DFT results

The reaction Si-O + NH3 → Si-NH2 + H-O of one molecule with one Si-O bond in CaMgSi2O6 (amorphous) (attack on the Si of an SiO5 unit at one 1.7 Å bond chosen for a low saddle point, leaving O shared by 2 Si with a bridging angle of 126°) was studied in rev-vdW-DF2 on r²SCAN+rVV10 geometries (remark: the same calculation in r2SCAN+rVV10 missed its lab check on reaction energies; a learned potential made the glass; other bonds change too; the search is unsure in glasses with a metal), where its net reaction energy E_rxn (reference: molecule in vacuum and empty glass matrix, negative values favorable) equals 0.06 eV.